First-principles data

DFT (r2SCAN) predicts that a Heᵢ center in hexagonal Ti in P6₃/mmc (lowest-energy site, He coordinated by 3 Ti, relative to He gas) (remark: not checked against measurements) has an E_sol (no ZPE) of 2.85 eV and a ZPE-corrected solution energy of 2.96 eV.

DFT (r2SCAN) gives a Sc_Nb center in trigonal N1 Nb2 in P3̄1m (remark: not checked against measurements) a solution energy of Sc relative to bulk Sc and bulk Nb of -0.74 eV.

RPBE on r2SCAN geometries predicts that a Ta_Ti center in cubic Ru1 Ti1 in Pm3̄m (remark: not checked against measurements) has a solution energy of Ta relative to bulk Ta and bulk Ti of 0.56 eV.

DD-PBE0 on r2SCAN geometries predicts that an interstitial Ni atom in a-SiOₓ (x = 1.5) (charge state -1, EF at midgap, averaged over the lowest-energy site of each cell) (remark: not checked against measurements; the glass is a bond-switching model) has a solution energy referenced to the isolated Ni atom of 0.35 eV.

PBEsol on r2SCAN geometries gives interstitial Nb in amorphous Ru₅₀Ti₅₀ (relaxation started from the biggest holes in the network, averaged over sites) (remark: not checked against measurements; a learned potential made the glass) an E_sol (ref. bulk Nb) of 0.21 eV and a saddle-point solution energy of the lowest-barrier hop vs. bulk Nb of 1.53 eV.

PBEsol on r2SCAN geometries gives interstitial Cr in HfN in Fm-3m (remark: not checked against measurements) a dissolution energy of Cr, referenced to bulk Cr of 8.18 eV.

RPBE on r2SCAN geometries gives a Si_Ni center in trigonal Al3 Ni2 in P3̄m1 (remark: not checked against measurements) a solution energy of Si relative to bulk Si and bulk Ni of 1.69 eV.

DFT (r2SCAN) predicts that a vanadium-on-Mo substitution in orthorhombic C1 Mo2 in Pbcn (remark: not checked against measurements) has a solution energy of V relative to bulk V and bulk Mo of -0.76 eV.